First-principles data

We ran rev-vdW-DF2 on a two-dimensional structure of rhombohedral BiScTe3 [R3m] (1 ML) and found that its formation energy is -0.28 eV per atom.

When Hf2ZrTiSe8 [C2/m] is calculated with PET-OMat-S (machine-learned potential) (remark: doubtful: it includes the strain energy of another functional's geometry), the formation energy is -1.27 eV per atom.

We ran MS0 on W3SeS4Te [Cm] (remark: doubtful: it includes the strain energy of another functional's geometry) and found that its formation energy is -0.59 eV per atom.

When tetragonal H2Hf2Pd [I4/mmm] is calculated with PET-MAD-S 1.6 (machine-learned potential), the formation energy is -0.53 eV per atom.

When trigonal Bi2CsLi5 [P3m1] is calculated with PET-MAD-S 1.6+D3(BJ) (machine-learned potential), the formation energy is -0.58 eV per atom.

When Nb4Ru5Ni [C2/m] is calculated with r2SCAN meta-GGA, the formation energy is -0.26 eV per atom.

When orthorhombic GaLaO3 [Pnma] is calculated with SevenNet-l3i5 (machine-learned potential), the formation energy is -2.68 eV per atom.

We ran DFT-LDA on hexagonal InO3Y [P6_3cm] (remark: doubtful: it includes the strain energy of another functional's geometry) and found that its formation energy is -2.96 eV per atom.

When orthorhombic SiTaV [Pnma] is calculated with r2SCAN meta-GGA, the formation energy is -0.68 eV per atom.

We ran r2SCAN meta-GGA on Ag4Al3 [R3m] and found that its formation energy is -0.02 eV per atom.

We ran PET-OMat-S (machine-learned potential) on tetragonal KScTe4 [P4/nbm] and found that its formation energy is -0.83 eV per atom.

We ran optB86b-vdW on Ag2BiInS4 [Pmn21] (remark: doubtful: it includes the strain energy of another functional's geometry) and found that its formation energy is -0.35 eV per atom.